We ran HSE on C3 Ge1 Si4 (P-43m) (P = 6 GPa) and found that its density of electronic states g(E) within roughly 0.2 eV on either side of the Fermi level is 0.068 states/eV per atom.
When Cr3Si-type Mo3Sn (-0.8% (110) biaxial strain) is calculated with r²SCAN, the density of electronic states g(E) within roughly 0.2 eV on either side of the Fermi level is 0.560 states/eV per atom, the strain-induced change in total energy is 2.678 meV per atom and the average in-plane stress (σxx + σyy)/2 (tensile > 0) is -3.281 GPa.
We ran HSE12s on Al1 Mn1 Sn1 (P42/mmc) (in the unit cell of MnGaAl) and found that its density of electronic states g(E) within roughly 0.2 eV on either side of the Fermi level is 0.315 states/eV per atom, its spin polarization ratio near the Fermi energy is 6.17 % and its maximum local spin moment is 3.954 μB.
When Ir2Si (Fm-3m) is calculated with HSEsol, the density of electronic states g(E) within roughly 0.2 eV on either side of the Fermi level is 0.595 states/eV per atom, the average Fermi velocity is 8.295 10⁵ m/s, the G_VRH is 53.15 GPa, the modulus of elasticity (Hill average) is 150.5 GPa, the ν_VRH is 0.415 and the vL (polycrystal) is 4.802 km/s.